## (221) A15 V$_{3}$Ir surface
r2SCAN+rVV10 results
E$_{surf}$: 3.82 J m⁻²